First-principles data

HSE06 run on K₂LiGeBr₅ (space group Cmc2₁) finished: theoretical direct band gap = 3.44 eV, theoretical band-gap energy (incl. SOC) = 3.18 eV
HSE06 run on TlNiAu2O6 (space group C2/c) finished: theoretical direct band gap = 1.86 eV, theoretical band-gap energy (incl. SOC) = 1.56 eV